Simulation summary

Calculations on a (101) film of Sr3Ca4 (about 9 Å thick ({710} on the underlying cubic axes), with Y for the outermost Ca) with r2SCAN yield an E_vac − E_F of 2.72 eV.
Calculations on a (100)-oriented tetragonal Fe₂ZrSi₂ surface (I4/mmm) (3.8 Å thick film) with PBEsol yield an E_vac − E_F of 4.63 eV.